First-principles data

Y2ScAg (space group P4/mmm), (110) surface, 4.9 Å film
functional: r²SCAN+rVV10
surface energy per unit area: 1.05 J/m²

YCu4As2 (space group P42/mnm), (100) surface, 3.7 Å film
functional: PBEsol
surface energy per unit area: 1.30 J/m²

D019 Co3Pt (space group P63/mmc), (0001) surface, 8.2 Å film
functional: PBEsol
surface energy per unit area: 2.35 J/m²

hexagonal CoIn₆Bi₂(101̄0) surface (space group P6̄2m), 20.7-Å-thick slab
functional: vdW-DF3-opt1
remark: doubtful: it includes the strain energy of another functional's geometry
surface energy per unit area: 0.46 J/m²

hexagonal Hf₃Rh₂PdAl₃(101̄0) surface (space group P6̄2m), 6.2-Å-thick slab
functional: PBEsol
surface energy per unit area: 2.29 J/m²

rhombohedral FeCo₂Ni₄(112̄0) surface (space group R3m), 4.9-Å-thick slab
functional: EAM (force field)
surface energy per unit area: 2.07 J/m²

orthorhombic Cu₂SnS₃ (dicopper tin trisulfide) (space group Cmc2₁), (100) face, 11.4-Å-thick slab
functional: r2SCAN
surface energy per unit area: 0.28 J/m²

tetragonal TaNb₅W₂(100) surface (space group I4/mmm), 4.6-Å-thick slab
functional: HSE06
remark: doubtful: it includes the strain energy of another functional's geometry
surface energy per unit area: 2.70 J/m²

orthorhombic ZnTe (zinc telluride) (space group Pmmn), (010) face, 19.8-Å-thick slab
functional: r2SCAN
surface energy per unit area: 0.16 J/m²
measured: ZnTe (F-43m): surface energy 0.56 J/m² ((110) face, fracture energy, fracture experiments)

Pb3Sn3S2Se4 (space group P-3m1), (10-10) surface, 7.3 Å film
functional: vdW-DF3-opt1
remark: doubtful: it includes the strain energy of another functional's geometry
surface energy per unit area: 0.48 J/m²

cubic NbIr₃(311) surface (space group Pm3̄m), 3.5-Å-thick slab
functional: PBEsol
surface energy per unit area: 3.48 J/m²

orthorhombic FrNa₂Bi(100) surface (space group Pmmn), 8.2-Å-thick slab
functional: r2SCAN
surface energy per unit area: 0.34 J/m²

monoclinic Sc₅MoN₆(010) surface (space group C2/m), 14.0-Å-thick slab
functional: PBEsol
surface energy per unit area: 2.64 J/m²

tetragonal CuAuSn(100) surface (space group I4/mmm), 4.1-Å-thick slab
functional: PBEsol
surface energy per unit area: 0.99 J/m²

Ba2In3Bi2 (space group C2/m), (100) surface, 17.3 Å film
functional: PBEsol
surface energy per unit area: 0.45 J/m²

Ga2PSb (space group I-42d), (110) surface, 16.3 Å film
functional: HSE06
surface energy per unit area: 0.66 J/m²

MgHfPt2Sb2 (space group I-42d), (110) surface, 8.9 Å film
functional: HSE06
remark: doubtful: it includes the strain energy of another functional's geometry
surface energy per unit area: 1.35 J/m²

hexagonal Sc₃Pt₂Ag₃(101̄0) surface (space group P6̄2m), 6.3-Å-thick slab
functional: SG4
remark: doubtful: it includes the strain energy of another functional's geometry
surface energy per unit area: 1.89 J/m²

monoclinic Y₃BiTe₂(010) surface (space group C2/m), 13.0-Å-thick slab
functional: r2SCAN
surface energy per unit area: 0.74 J/m²

monoclinic AgVF₆(100) surface (space group C2/m), 3.9-Å-thick slab
functional: HSE06
remark: doubtful: it includes the strain energy of another functional's geometry
surface energy per unit area: 0.06 J/m²

orthorhombic PtNi₂(001) surface (space group Cmcm), 9.2-Å-thick slab
functional: MEAM (force field)
surface energy per unit area: 2.02 J/m²

orthorhombic Ca₂MgNi₂(100) surface (space group Immm), 6.2-Å-thick slab
functional: OFR2
remark: doubtful: it includes the strain energy of another functional's geometry
surface energy per unit area: 1.03 J/m²

triclinic BaSiTe₃(010) surface (space group P1̄), 7.7-Å-thick slab
functional: PBEsol
surface energy per unit area: 0.24 J/m²

chalcopyrite zinc tin nitride(110) surface, 6.7-Å-thick slab
functional: PBEsol
surface energy per unit area: 1.59 J/m²

orthorhombic Y₂Ni₂Ga(010) surface (space group Immm), 10.6-Å-thick slab
functional: r²SCAN+rVV10
surface energy per unit area: 1.61 J/m²

tetragonal Mg₆RhAg(100) surface (space group I4/mmm), 11.4-Å-thick slab
functional: rev-vdW-DF2
remark: doubtful: it includes the strain energy of another functional's geometry
surface energy per unit area: 0.98 J/m²

monoclinic Ca₆S₅(010) surface (space group C2/m), 11.9-Å-thick slab
functional: r2SCAN
surface energy per unit area: 0.99 J/m²

tetragonal Au₃AgIn₅(100) surface (space group I4̄m2), 4.6-Å-thick slab
functional: HSE06
remark: doubtful: it includes the strain energy of another functional's geometry
surface energy per unit area: 0.58 J/m²

tetragonal Ti₅Se₄(101) surface (space group I4/m), 9.7-Å-thick slab
functional: r2SCAN
surface energy per unit area: 1.41 J/m²

Ti2Nb2C3 (space group C2/m), (001) surface, 15.8 Å film
functional: HSE06
remark: doubtful: it includes the strain energy of another functional's geometry
surface energy per unit area: 2.67 J/m²

monoclinic Sc₃GeTe₂(010) surface (space group C2/c), 18.1-Å-thick slab
functional: PBEsol
surface energy per unit area: 1.41 J/m²

rhombohedral LiAuH₂(112̄0) surface (space group R3̄m), 11.0-Å-thick slab
functional: HSE06
surface energy per unit area: 0.29 J/m²